Task: estimate the PET-OMAD-S (machine-learned potential) result for silver(I) bromide (AgBr) in Fm-3m (in the AgCl lattice).
Answer: shear modulus (Hill average) 10.71 GPa, Young's modulus (Hill average) 30.93 GPa, elastic constant C11 153.1 GPa, elastic constant C12 61.26 GPa, elastic constant C44 1.37 GPa and Poisson's ratio (Hill average) 0.444
As measured, unstrained AgBr (rock salt, Fm-3m) has a Poisson's ratio of 0.399 (single crystal, 300 K, Hill average of measured single-crystal constants, ultrasonic pulse). As measured, unstrained AgBr (rocksalt, Fm-3m) has a shear modulus of 9 GPa.

Task: estimate the MACE-MPA-0 (machine-learned potential) result for Li6CSe in P-6m2.
Answer: shear modulus (Hill average) 18.43 GPa, Young's modulus (Hill average) 48.12 GPa, elastic constant C11 69.10 GPa, elastic constant C12 48.60 GPa, elastic constant C13 7.85 GPa and elastic constant C33 105.2 GPa